When the hydrogen interstitial (Hᵢ) in NaBC [P6₃/mmc] is calculated with r2SCAN, against HSE06's band edges, the donor depth below E_c is 0.71 eV, the E_A − E_V is 1.09 eV, the deepest defect transition level, from the nearer of the VBM and CBM is 0.71 eV and the ΔE_form(H_i, q = +1) at the VBM is 1.13 eV.